[DFT-PBEsol] BeCdSSe (space group P3m1) (remark: without LO-TO splitting): highest zone-center phonon frequency = 515 cm-1
[DFT-PBE] Pt5La (space group P6/mmm, No. 191): formation energy = -0.75 eV/atom
[PBEsol+SOC] vacancy-ordered double perovskite dicesium tin hexaiodide (remark: doubtful: the gap is so narrow that the bands may be crossed or inverted): calculated smallest direct gap = 0.044 eV
[DFT-PBEsol] GaInN2 (space group P-4m2, No. 115): bulk modulus = 158 GPa